DFT results

| Formula | Case | Theory | Remark | Result |
|---|---|---|---|---|
| anatase TiO<sub>2</sub>/HfO<sub>2</sub> (001) superlattice | alternating 2 and 1 cation layers, stress-free, SG C2/c, undistorted anatase axes (a ≤ b), single-domain, T = 0 K, clamped lattice | r2SCAN+rVV10 with PBEsol's Born charges and ε∞ | this method missed its lab check | permittivity between fields of ±1 MV/cm (normal to the layers) 20.3; polarization induced by 1 MV/cm (normal to the layers) 1.71 μC/cm²; energy density stored at 1 MV/cm (normal to the layers) 0.85 J/cm³ |
| (Ta, Li) co-doped rutile TiO<sub>2</sub> with 3 Ta and 1 Li on Ti sites in 16 formula units | Cm symmetry, lowest in energy of the configurations tested, zero-stress cell, axes as in ideal rutile (a ≤ b), single domain at constant strain and 0 K | r2SCAN+rVV10 with PBEsol's Born charges and ε∞ | this method missed its lab check; the rutile cell can't hold a distortion that may lower it; functionals disagree on how polar it is; the cell is polar, so this may be a frozen ferroelectric's response; undoped rutile TiO2 comes out much too soft | permittivity between fields of ±1 MV/cm (along b) 147; polarization induced by 1 MV/cm (along b, in the stiffer sense) 12.73 μC/cm²; energy density stored at 1 MV/cm (along b, in the stiffer sense) 5.83 J/cm³; polarization induced by 1 MV/cm (along b, in the softer sense) 13.04 μC/cm²; energy density stored at 1 MV/cm (along b, in the softer sense) 5.93 J/cm³ |
| SrZrO<sub>3</sub> perovskite with 2 N on O sites and 1 oxygen vacancy per 8 f.u. | lowest-energy config. found, stress = 0, SG P1, pseudocubic a ≤ b ≤ c, single domain, 0 K, const. strain | PBEsol | not checked against measurements; the cell is polar, so this may be a frozen ferroelectric's response | permittivity between fields of ±1 MV/cm (along b) 38.0; polarization induced by 1 MV/cm (along b, in the stiffer sense) 3.27 μC/cm²; energy density stored at 1 MV/cm (along b, in the stiffer sense) 1.63 J/cm³; polarization induced by 1 MV/cm (along b, in the softer sense) 3.28 μC/cm²; energy density stored at 1 MV/cm (along b, in the softer sense) 1.63 J/cm³ |
| perovskite cell of 8 BaZrO<sub>3</sub> units with co-substitution of 1 Zr by Sc and 1 O by F | most stable configuration found, fully relaxed, Pm symmetry, pseudocubic a ≤ b ≤ c, clamped single-domain values at 0 K | PBEsol | not checked against measurements; the cell is polar, so this may be a frozen ferroelectric's response; its symmetry isn't settled | permittivity between fields of ±1 MV/cm (along b) 52.4; polarization induced by 1 MV/cm (along b, in the stiffer sense) 4.54 μC/cm²; energy density stored at 1 MV/cm (along b, in the stiffer sense) 2.25 J/cm³; polarization induced by 1 MV/cm (along b, in the softer sense) 4.57 μC/cm²; energy density stored at 1 MV/cm (along b, in the softer sense) 2.25 J/cm³ |